Computed values

According to DFT (r2SCAN), Ca3YPt4(114) (space group I4/mmm, no. 139) has a surface energy of 0.9 J/m². At the r2SCAN+rVV10 level, CdC6O4N10H8(001) (space group C2/c, no. 15) shows a semilocal electron affinity of 1.18 eV and a semilocal ionisation energy of 5.78 eV.